Computed values

SiO₂ (silicon dioxide) [P6₃22], (101̄0) in-plane biaxial strain of +1.2%
functional: PBE
strain energy per atom: 2.561 meV atom⁻¹
average in-plane stress (tensile positive): 2.117 GPa